r2SCAN gives the HfTiCrN3(010) surface (Imm2, #44) (6.5 Å thick) a surface energy of 1.38 J m⁻². LDA predicts that the AlScN2(11-20) surface (R-3m, #166) (6.1 Å thick) (remark: doubtful: it includes the strain energy of another functional's geometry) has a surface energy of 2.86 J m⁻². PBE predicts that the Zr3CN2(010) surface (Immm, #71) (9.3 Å thick) has a surface energy of 1.41 J m⁻². PET-OMat-S (machine-learned potential) predicts that the (11-20) surface of InGaAsSb (P3m1) (4.3 Å film) has a surface energy of 0.34 J m⁻². PBE+D3(BJ) gives the GeSiN2O(010) surface (Cc, #9) (11.4 Å thick) (remark: doubtful: it includes the strain energy of another functional's geometry) a surface energy of 1.95 J m⁻². WC gives the (0001) surface of A-type Lu2O3 (P-3m1) (11.4 Å film) (remark: doubtful: it includes the strain energy of another functional's geometry) a surface energy of 0.96 J m⁻². LDA gives the (100) surface of Co3Pd4 (C2/m) (5.2 Å film) a surface energy of 2.17 J m⁻². PBEsol predicts that the β-Ge3N4(0001) surface (P6_3/m, #176) (6.2 Å thick) (remark: doubtful: it includes the strain energy of another functional's geometry) has a surface energy of 2.02 J m⁻². MACE-MPA-0 (machine-learned potential) predicts that the ZrHfSr2O6(100) surface (I4/m, #87) (11.5 Å thick) has a surface energy of 1.09 J m⁻². PET-OMat-S (machine-learned potential) predicts that the (111) surface of AuGa2 (Fm-3m) (7.2 Å film) has a surface energy of 0.48 J m⁻². MACE-MPA-0 (machine-learned potential) predicts that the Al2YInN4(11-20) surface (P3m1, #156) (8.5 Å thick) has a surface energy of 0.85 J m⁻². PBEsol gives the Mo2Nb(10-10) surface (P-3m1, #164) (15.5 Å thick) a surface energy of 3.20 J m⁻². PET-OMAD-S (machine-learned potential) gives the AlSc2YN4(010) surface (C2/m, #12) (8.0 Å thick) a surface energy of 2.29 J m⁻². PBE gives the rutile TiO2(001) surface (4.5 Å thick) a surface energy of 1.88 J m⁻². When TiO2 (rutile, P42/mnm) is measured, the mean surface energy is 2.2 J/m² (surface enthalpy). PET-OMat-S (machine-learned potential) predicts that the (100) surface of ZrMoTe8 (P422) (6.6 Å film) has a surface energy of 0.08 J m⁻². PBEsol gives the Pd3Ti2(001) surface (Cmcm, #63) (9.1 Å thick) a surface energy of 1.77 J m⁻². PBE gives the AlGaB2N4(010) surface (Cm, #8) (5.7 Å thick) (remark: doubtful: it includes the strain energy of another functional's geometry) a surface energy of 1.01 J m⁻². LDA gives the CrNaSe2(11-20) surface (R-3m, #166) (7.6 Å thick) (remark: doubtful: it includes the strain energy of another functional's geometry) a surface energy of 0.85 J m⁻². PET-OMat-S (machine-learned potential) predicts that the (110) surface of WGeSi (I4mm) (11.6 Å film) has a surface energy of 1.69 J m⁻². revPBE gives the FeLiAs(100) surface (P4/nmm, #129) (7.6 Å thick) (remark: doubtful: it includes the strain energy of another functional's geometry) a surface energy of 0.98 J m⁻². PBE predicts that the NiPd(100) surface (C2/m, #12) (17.4 Å thick) has a surface energy of 1.53 J m⁻². PET-OMat-S (machine-learned potential) gives the PdIrSi2(100) surface (Pmn2_1, #31) (3.5 Å thick) a surface energy of 1.31 J m⁻². PBEsol+D3 predicts that the 4H-ZnS(10-10) surface (13.3 Å thick) (remark: doubtful: it includes the strain energy of another functional's geometry) has a surface energy of 0.89 J m⁻². PET-MAD-S 1.6 (machine-learned potential) gives the hcp Y(11-20) surface (P6_3/mmc, #194) (10.8 Å thick) a surface energy of 1.14 J m⁻². r2SCAN gives the Ta2As3P(010) surface (Cm, #8) (8.3 Å thick) (remark: doubtful: it includes the strain energy of another functional's geometry) a surface energy of 1.83 J m⁻². PBE+D3 predicts that the MgO(001) surface (16.8 Å thick) has a surface energy of 1.41 J m⁻². Measurements on it find a surface energy of 1.2 J/m² (rock-salt, (001) face). PBEsol gives the Cs2NF(100) surface (Imm2, #44) (7.4 Å thick) a surface energy of -0.12 J m⁻². PBE predicts that the (10-10) surface of wurtzite CdS (P63mc) (14.3 Å film) (remark: doubtful: it includes the strain energy of another functional's geometry) has a surface energy of 0.32 J m⁻². PW91 predicts that the pyrite-type ZnS2(001) surface (9.0 Å thick) has a surface energy of 0.32 J m⁻². r2SCAN+SOC predicts that the Sn4Pt(001) surface (Ccce, #68) (12.8 Å thick) (remark: doubtful: it includes the strain energy of another functional's geometry) has a surface energy of 0.64 J m⁻². PBE gives the ScCuSe2(110) surface (I-42d, #122) (8.0 Å thick) (remark: doubtful: it includes the strain energy of another functional's geometry) a surface energy of 0.26 J m⁻². PBEsol+D3(BJ) gives the GaAs(110) surface (6.0 Å thick) (remark: doubtful: it includes the strain energy of another functional's geometry) a surface energy of 1.00 J m⁻². Experimentally, it has a surface energy of 0.76 J/m² (single crystal, (110) face, double cantilever beam).